Calculated properties

According to r2SCAN, monoclinic Ca2MnN2 (No. 12) has an electrons per atom (filled shells, Mn 3d) of 5.5, a band centre from the valence band top (filled shells, Mn 3d) of -2.29 eV, an electrons per atom (filled shells, N 2p) of 4.6 and a band centre from the valence band top (filled shells, N 2p) of -3.30 eV.
According to r2SCAN, trigonal Rb2ZrF6 (rubidium hexafluorozirconate) (No. 164) has a hole mass (in the ab plane) of 20 m_e and a hole mass (along c) of 8.9 m_e.
At the r2SCAN level, hexagonal Nb2Fe3Pt (No. 194) shows a permittivity at 633 nm (ε1) of -5.5 and a permittivity at 633 nm (ε2) of 27.
According to r2SCAN, orthorhombic La2NiPdGe4 (No. 38) has an elastic constant (C44) of 58.3 GPa, an elastic constant (C55) of 59.5 GPa and an elastic constant (C66) of 44.5 GPa.
According to r2SCAN, MgPt2AuO6 (Cmmm) has a field gradient Vzz (Mg) of 1.76 ×10²¹ V/m², a field gradient's asymmetry (Mg) of 0.24, a quadrupole coupling size (Mg) of 8.46 MHz and a highest NQR line (Mg) of 2.51 MHz.
At the r2SCAN level, tetragonal NbPd6Zn (No. 123) shows a formation energy of -0.45 eV per atom.
According to r2SCAN+U, rhombohedral Ni5O8 (No. 166) has a shear modulus of 74.9 GPa, a Young's modulus of 189 GPa, a Poisson ratio of 0.26, a density of 5.25 g/cm³, a hydrostatic bulk modulus of 122 GPa and a universal anisotropy index of 1.1.
At the r2SCAN level, LiThPt2Ga2 (P-3m1) shows a unscreened plasma energy of free electrons of 4.64 eV, a least unscreened plasma energy over polarisations of 3.89 eV, a lowest plasmon of 14.14 eV, a plasmonic quality −ε1/ε2 at 633 nm of 0.60, a sunlight absorbed by an opaque piece of 37 % and a daylight through a 10 nm film of 38 %.
According to r2SCAN+U, cubic Fr2CeAgI6 (No. 225) has a site moments (Ce) of 1.03 μB.
According to r2SCAN+rVV10, rhombohedral Tl2SrMgCl6 (No. 148) has a volume of 28.1 Å³ per atom.
According to r2SCAN+rVV10, HgZnSe2 (R3m) has a shear modulus of 18.7 GPa, a Young's modulus of 50.6 GPa, a Poisson ratio of 0.36, a density of 6.89 g/cm³, a hydrostatic bulk modulus of 58.4 GPa and a universal anisotropy index of 1.1.
According to r2SCAN, orthorhombic CaCu6Al6 (No. 71) has a states at the Fermi level per eV per atom of its element (Ca 3d) of 0.48, a states at the Fermi level per eV per atom of its element (Cu 3d) of 0.097 and a states at the Fermi level per eV per atom of its element (Al 3p) of 0.28.